Task: estimate the DFT (r2SCAN) result for tetragonal FGeLaMg (P4/nmm).
Answer: volume per atom 20 Å^3/atom

Q: What does r2SCAN+rVV10 give for tetragonal Cl6Cs2CuI (I4/mmm)?
A: The in-plane (ab) electron effective mass is 0.15 m0.

Q: What does DFT (r2SCAN) give for Mo4GaAlC2 (P-6m2)?
A: The hyperbolic bandwidth is 0.00 eV and the average interband dielectric loss factor ε″ over the 800–2500 nm band is 28.

Task: estimate the DFT (r2SCAN) result for monoclinic Cu2Ga2Pd (C2/m).
Answer: mass density 9.21 g/cm3

Task: estimate the DFT (r2SCAN) result for hexagonal CsMo3S3 (P63/m).
Answer: real part of the relative permittivity at 633 nm 12 and imaginary part of the relative permittivity at 633 nm 3.0

Task: estimate the DFT (r2SCAN) result for monoclinic Ga2Hf2Rh (C2/m).
Answer: CIE L* 77, CIELAB a* 2, CIE 1976 b* coordinate 6 and chroma C* 6

Task: estimate the DFT (r2SCAN) result for hexagonal CHfScSn (P63mc).
Answer: DOS at E_F 0.24 per eV per atom

Task: estimate the hybrid DFT (HSE06) result for NbVSe4 (P-6m2).
Answer: theoretical energy gap 0.0 eV